Simulation summary

Ni7IrZn4 (P-1) was studied in r²SCAN, where its plasma frequency equals 2.98 eV, its rms Fermi velocity equals 2.28 ×10⁵ m/s, its resistivity times mean free path equals 13.9 ×10⁻¹⁶ Ω m², its lowest plasma frequency equals 2.65 eV, its highest plasma frequency equals 3.33 eV and its resistivity times mean free path along best axis equals 11.7 ×10⁻¹⁶ Ω m². Within r²SCAN, Zr2Rh3Cd (P-3m1, no. 164) is found to have a plasma frequency of 4.16 eV, a rms Fermi velocity of 3.87 ×10⁵ m/s, a resistivity times mean free path of 12.1 ×10⁻¹⁶ Ω m², a lowest plasma frequency of 3.69 eV, a highest plasma frequency of 4.38 eV and a resistivity times mean free path along best axis of 11.2 ×10⁻¹⁶ Ω m². Within r²SCAN, Co7Ni2Ir (C2/m) is found to have a plasma frequency of 5.46 eV, a rms Fermi velocity of 3.63 ×10⁵ m/s, a resistivity times mean free path of 7.87 ×10⁻¹⁶ Ω m², a lowest plasma frequency of 5.07 eV, a highest plasma frequency of 6.15 eV and a resistivity times mean free path along best axis of 5.70 ×10⁻¹⁶ Ω m². Within r²SCAN, ScTiAg (Cmcm) is found to have a plasma frequency of 2.98 eV, a rms Fermi velocity of 2.85 ×10⁵ m/s, a resistivity times mean free path of 17.7 ×10⁻¹⁶ Ω m², a lowest plasma frequency of 2.06 eV, a highest plasma frequency of 3.55 eV and a resistivity times mean free path along best axis of 13.8 ×10⁻¹⁶ Ω m².